Calculated properties

1. Mn2SiV (No. 123), +3% biaxial strain in the (001) plane: CHGNet 0.3.0 (machine-learned potential) V/N 11.6 A^3/atom